CaMgSi2P4 (space group I-4), (100) surface, 12.6 Å film
functional: r²SCAN
electron affinity: 4.4 eV

Hf3S3Se2Te (space group P3m1), As substituting for Te, 1 in 4
functional: r²SCAN+D3(BJ)
density of states within about 0.4 eV of the Fermi energy: 0.101 states/eV per atom

Zr10Ga3Sb3 (zirconium gallium antimonide) (space group P-62m), neutral Zr-site vacancy (V_Zr) (8-fold site), 32-atom cell, from the pure elements
functional: PBEsol
defect formation enthalpy ΔH_f: 2.3 eV

YSbS3 (space group P21/m), (010) facet, 8.1 Å film
functional: PBEsol
specific surface energy: 0.6 J m⁻²

ordered Ta0.5Nb0.5NiAl2 (space group Cm), (010) facet, 7.5 Å film
functional: r²SCAN+rVV10
work function φ: 4.3 eV

K4Au7Ge2 (potassium gold germanide) (space group R-3m), substitutional Ga impurity at the Ge site (Ga_Ge), 1 in 4
functional: PBEsol
substitutional energy: 0.1 eV

ordered Cu2ZnSiTe0.5Se3.5 (space group Cc), middle pair
functional: HSE06
shortest Te–Te distance: 5.565 Å

Co4NiCu2 intermetallic (space group R3m), (11-20) facet, 4.9 Å film
functional: WC
total magnetic moment per atom: 1.1 μ_B/atom

gallium(III) sulfide, substitutional Co impurity at the Ga site (Co_Ga) (6-fold site) in a sheet, 1 in 16
functional: PBEsol
substitutional energy: 0.6 eV

BaAg2Te2 (barium silver telluride) (space group Pnma), (010) facet, 4.6 Å film
functional: PBEsol
computed E_gap: 1.5 eV

MgZrRuRh (space group F-43m), (110) surface, 6.7 Å film
functional: r²SCAN
specific surface energy: 2.0 J m⁻²

Ti2NbC (space group C2/m), (110) surface, 10.3 Å film
functional: r²SCAN
specific surface energy: 2.4 J m⁻²

Ba2Pd6GeAs (space group R-3m)
functional: HSE06
density of states within about 0.2 eV of the Fermi energy: 0.368 states/eV per atom

Co4CuPt3Ni6 intermetallic (space group P1)
functional: EAM (force field)
transverse sound velocity v_t of the polycrystalline aggregate: 2.240 km/s
elastic Debye temperature θ_D: 331.9 K

Mg2IrCuO6 (magnesium iridium copper oxide) (space group R3), neutral Mg-site vacancy (V_Mg) (site 1 of 2), 40-atom cell
functional: r²SCAN
mean radial displacement of the defect's first coordination shell (positive outward): 0.077 Å
max. displacement of host atoms: 0.148 Å

inverse Heusler Fe2CoGe
functional: PET-OMat-S (machine-learned potential)
G_Hill: 84.33 GPa
aggregate Young's modulus Y (VRH): 221.8 GPa
elastic stiffness constant C11: 264.2 GPa
elastic stiffness constant C12: 167.0 GPa
elastic stiffness constant C44: 121.9 GPa
ν (Hill average): 0.315

Ga6NP3As2 (space group Pm), substitutional Zn impurity at the Ga site (Zn_Ga) (site 5 of 6), 1 in 12
functional: LDA
remark: doubtful: it includes the strain energy of another functional's geometry
substitutional energy: 0.4 eV

Ta3MoGa2C2 (tantalum molybdenum gallium carbide) (space group P3m1), (11-20) facet, 6.2 Å film
functional: PBEsol
work function φ: 3.9 eV

Sr3VSi2O8 (space group P-3m1)
functional: PBEsol+DMFT
long-time d-shell moment in the paramagnet (maximum over sites): 2.919 μ_B
max. d-shell μ_inst: 2.995 μ_B

K2CuCoH6 (potassium copper cobalt hydride) (space group P-3m1)
functional: LDA
remark: doubtful
hole eff. mass (directional harmonic avg.): 2.182 m0

ordered Cs2AuAs0.5Sb0.5 (space group Amm2)
functional: LDA
computed largest gap near E_F: 0.895 eV
computed HOMO-LUMO energy gap ΔE_HL: 0.895 eV

TiFe2Co5 (space group I4/mmm), neutral Co vacancy (14-fold site), 32-atom cell, from the pure elements
functional: PBEsol
defect formation enthalpy ΔH_f: 2.0 eV

Ba2NiTe4O10Cl2 (space group P-1), neutral Cl-site vacancy (V_Cl), 38-atom cell, from the pure elements
functional: r²SCAN
defect formation enthalpy ΔH_f: 3.3 eV

SrMgGe (strontium magnesium germanide) (space group Pnma), substitutional Sb impurity at the Ge site (Sb_Ge), 1 in 8
functional: optB86b-vdW
remark: doubtful: it includes the strain energy of another functional's geometry
substitutional energy: -0.4 eV